{"formula": "*CHCO → *CHC + *O over Mo(110)", "xc": "optB88-vdW//rev-vdW-DF2", "remark": "the same calculation in rev-vdW-DF2 missed its lab check", "transition-state energy relative to the adsorbed reactant [eV]": 0.73}